La6SbAs3P2 (C2/m); r2SCAN+rVV10 (remark: metallic, and in good metals electrons carry most of the heat); bulk modulus divided by modulus of rigidity: 1.63; longitudinal sound velocity: 4.70 km s⁻¹; S-wave velocity V_S: 2.73 km s⁻¹; Debye velocity: 3.03 km s⁻¹; T_D: 291 K; κ_L,min: 0.59 W/m·K
BaCuMg2Se4 (Cmcm, #63); r²SCAN; elastic constant C11: 94.3 GPa; elastic constant C12: 48.2 GPa; elastic constant C13: 29.3 GPa; elastic constant C22: 75.7 GPa; elastic constant C23: 47.1 GPa; elastic constant C33: 68.7 GPa
Zr5Co2Pt (I4/mcm); r²SCAN; formation energy: -0.4 eV atom⁻¹
Ca2ScUO6 (P21/c, #14); r2SCAN+U; size of the spin moment per uranium atom with spin-orbit interaction included: 0.83 μ_B; net μ_spin (SOC): 0.95 μB per formula unit